r2SCAN+rVV10 predicts that a 6-layer stack of BN in Ab Bc Ab Ca Ab Bc stacking (sites lettered from the bottom, anions in capitals) (remark: not checked against measurements) has a mean electrostatic potential at layer 2's atoms minus layer 1's (from the bottom) of 139.2 mV, an electron transfer upward from layer 1 to layer 2 of -3.30 ×10¹² cm⁻², a mean electrostatic potential at layer 3's atoms minus layer 2's (from the bottom) of -118.2 mV, an electron transfer upward from layer 2 to layer 3 of 3.23 ×10¹² cm⁻², a mean electrostatic potential at layer 4's atoms minus layer 3's (from the bottom) of -121.6 mV and an electron transfer upward from layer 3 to layer 4 of 3.28 ×10¹² cm⁻². rev-vdW-DF2 predicts that 4-layer GaS with AbbA BccB CbbC BccB stacking (sites lettered from the bottom, anions in capitals) (remark: not checked against measurements) has a mean electrostatic potential at layer 2's atoms minus layer 1's (from the bottom) of -9.7 mV, a mean electrostatic potential at layer 3's atoms minus layer 2's (from the bottom) of -0.3 mV and a mean electrostatic potential at layer 4's atoms minus layer 3's (from the bottom) of -7.7 mV. optB86b-vdW gives a 6-layer WSe2 film with AbA CaC AbA CaC AbA BcB layer stacking (sites lettered from the bottom, anions in capitals) (remark: not checked against measurements) a mean electrostatic potential at layer 2's atoms minus layer 1's (from the bottom) of 57.6 mV, a mean electrostatic potential at layer 3's atoms minus layer 2's (from the bottom) of -47.8 mV, a mean electrostatic potential at layer 4's atoms minus layer 3's (from the bottom) of 47.9 mV, a mean electrostatic potential at layer 5's atoms minus layer 4's (from the bottom) of -49.9 mV and a mean electrostatic potential at layer 6's atoms minus layer 5's (from the bottom) of -58.8 mV. r2SCAN+rVV10 gives 6L MoS2 (AbA/CaC/AbA/BcB/AbA/BcB) (sites lettered from the bottom, anions in capitals) (remark: not checked against measurements) a mean electrostatic potential at layer 2's atoms minus layer 1's (from the bottom) of 61.3 mV, an electron transfer upward from layer 1 to layer 2 of -1.80 ×10¹² cm⁻², a mean electrostatic potential at layer 3's atoms minus layer 2's (from the bottom) of -54.9 mV, an electron transfer upward from layer 2 to layer 3 of 1.78 ×10¹² cm⁻², a mean electrostatic potential at layer 4's atoms minus layer 3's (from the bottom) of -55.2 mV and an electron transfer upward from layer 3 to layer 4 of 1.79 ×10¹² cm⁻². optB86b-vdW gives a 4-layer GaSe slab stacked AbbA BaaB AbbA BaaB from bottom to top (sites lettered from the bottom, anions in capitals) (remark: not checked against measurements) a mean electrostatic potential at layer 2's atoms minus layer 1's (from the bottom) of 10.9 mV, a mean electrostatic potential at layer 3's atoms minus layer 2's (from the bottom) of 0.0 mV and a mean electrostatic potential at layer 4's atoms minus layer 3's (from the bottom) of -10.9 mV. HSE06 on r2SCAN+rVV10 geometries predicts that 6L WS2 with AbA/CaC/BcB/CaC/AbA/BcB stacking (sites lettered from the bottom, anions in capitals) (remark: not checked against measurements) has a mean electrostatic potential at layer 2's atoms minus layer 1's (from the bottom) of 54.2 mV, a mean electrostatic potential at layer 3's atoms minus layer 2's (from the bottom) of 49.3 mV, a mean electrostatic potential at layer 4's atoms minus layer 3's (from the bottom) of -49.2 mV, a mean electrostatic potential at layer 5's atoms minus layer 4's (from the bottom) of -49.6 mV and a mean electrostatic potential at layer 6's atoms minus layer 5's (from the bottom) of -54.2 mV.